Computed values

| Compound | Space group | System | Functional | Remark | Result |
|---|---|---|---|---|---|
| MoTiCN | P-3m1 | neutral V_Ti (next to 6 N), 32-atom supercell | r²SCAN | - | density of electronic states g(E) within roughly 0.4 eV on either side of the Fermi level 0.403 states/eV per atom |
| IrLa2 | P-3m1 | - | SCAN+rVV10 | - | density of electronic states g(E) within roughly 0.4 eV on either side of the Fermi level 0.755 states/eV per atom |
| Nb2TiMoC4 | I-4m2 | neutral Nb-on-Ti antisite, 32-atom cell | v2-sregTM | - | density of electronic states g(E) within roughly 0.4 eV on either side of the Fermi level 0.402 states/eV per atom |
| Fe2Ce5B6 | R-3m | - | r²SCAN | - | density of electronic states g(E) within roughly 0.4 eV on either side of the Fermi level 0.985 states/eV per atom |
| Co4Se7S | R3 | - | SCAN | - | density of electronic states g(E) within roughly 0.4 eV on either side of the Fermi level 0.741 states/eV per atom |
| InY4SeS2 | I-4m2 | - | r²SCAN | - | density of electronic states g(E) within roughly 0.4 eV on either side of the Fermi level 0.272 states/eV per atom; Hill shear modulus 46.47 GPa; aggregate Young's modulus Y (VRH) 115.8 GPa; formation energy referenced to the I4/mmm phases of Y4InSe3 and Y4InS3 3.240 meV atom⁻¹; ν (Hill average) 0.246; longitudinal sound speed in the polycrystalline material 5.117 km s⁻¹ |
| In13Bi3 | Amm2 | neutral Bi vacancy (next to 2 Bi and 10 In), 32-atom cell | GGA-PBEsol | - | density of electronic states g(E) within roughly 0.4 eV on either side of the Fermi level 0.470 states/eV per atom |
| Ti2CaO4 | Cmcm | - | GGA-PBEsol | - | density of electronic states g(E) within roughly 0.4 eV on either side of the Fermi level 0.416 states/eV per atom |
| L12 Rh3Nb | - | Pt_Rh, with 3.7% platinum | GGA-PBEsol | - | density of electronic states g(E) within roughly 0.4 eV on either side of the Fermi level 0.591 states/eV per atom |
| SnVSe4 | P-1 | - | HSE | - | density of electronic states g(E) within roughly 0.4 eV on either side of the Fermi level 0.438 states/eV per atom; DOS spin polarization near EF 37.21 %; maximum site-projected spin moment 1.813 Bohr magnetons |
| Mo2Nb2S7Se | Pm | - | GFN1-xTB (tight binding) | - | density of electronic states g(E) within roughly 0.4 eV on either side of the Fermi level 0.646 states/eV per atom |
| Zr2Al4C5 | R-3m | - | r2SCAN+D3(BJ) | - | density of electronic states g(E) within roughly 0.4 eV on either side of the Fermi level 0.138 states/eV per atom |
| AlZn3Cu4Ca2 | P-4m2 | neutral Al_Cu (site 3 of 3), 30-atom supercell | SOGGA11 | - | density of electronic states g(E) within roughly 0.4 eV on either side of the Fermi level 0.433 states/eV per atom |
| Hf3ZrN2 | P-3m1 | W substituting for Zr, 1 in 6 | vdW-DF-C09 | - | density of electronic states g(E) within roughly 0.4 eV on either side of the Fermi level 0.646 states/eV per atom |
| AlCu3 | Pmmn | Na_Al, with 12.5% sodium | HSE | - | density of electronic states g(E) within roughly 0.4 eV on either side of the Fermi level 0.247 states/eV per atom |
| NbZrCN | Pmm2 | - | DFT-LDA | - | density of electronic states g(E) within roughly 0.4 eV on either side of the Fermi level 0.336 states/eV per atom |
| SnAg5 | R32 | Pb_Sn, with 12.5% lead | MVS | - | density of electronic states g(E) within roughly 0.4 eV on either side of the Fermi level 0.261 states/eV per atom |
| Ga2Cu4AuAgTe8 | Imm2 | - | GGA-PBEsol | - | density of electronic states g(E) within roughly 0.4 eV on either side of the Fermi level 0.449 states/eV per atom; maximum zone-centre phonon frequency ω_max of the modelled cell 207.5 cm-1; formation energy referenced to the Amm2 phases of AuCu2GaTe4 and AgCu2GaTe4 -0.297 meV atom⁻¹ |
| RhFeNb6 | Pm-3 | Ag_Rh, 1/4 substitution | r2SCAN+rVV10 | doubtful: the average over energy may be far from the value at the Fermi level itself, and can even change the other way | density of electronic states g(E) within roughly 0.4 eV on either side of the Fermi level 0.782 states/eV per atom |
| In6NiRh5 | P2/m | neutral V_In (next to 6 In, 1 Ni and 7 Rh), 24-atom supercell | HSE | - | density of electronic states g(E) within roughly 0.4 eV on either side of the Fermi level 0.293 states/eV per atom |
| NpB12 | Fm-3m | C_B, with 2.08% carbon | GGA-PBEsol | doubtful | density of electronic states g(E) within roughly 0.4 eV on either side of the Fermi level 0.397 states/eV per atom; net spin magnetic moment per cell 11.28 Bohr magnetons; maximum site-projected spin moment 2.575 Bohr magnetons |
| Nb4TaSe4 | I4/m | - | SCAN+rVV10 | - | density of electronic states g(E) within roughly 0.4 eV on either side of the Fermi level 0.494 states/eV per atom |
| Ni6PtCo | P-6m2 | neutral Co_Ni (site 1 of 2), 24-atom supercell | HISS | doubtful: the cells may be in different spin or electronic states, so their differences needn't come from the stated change | density of electronic states g(E) within roughly 0.4 eV on either side of the Fermi level 0.232 states/eV per atom; DOS spin polarization near EF -18.77 %; net spin magnetic moment per cell 24.55 Bohr magnetons; maximum site-projected spin moment 2.407 Bohr magnetons |
| Co3Fe3Mn | Fmm2 | Cr_Mn, with 25% chromium | r²SCAN | doubtful | density of electronic states g(E) within roughly 0.4 eV on either side of the Fermi level 0.558 states/eV per atom; DOS spin polarization near EF -46.73 %; net spin magnetic moment per cell 62.63 Bohr magnetons; maximum site-projected spin moment 3.413 Bohr magnetons |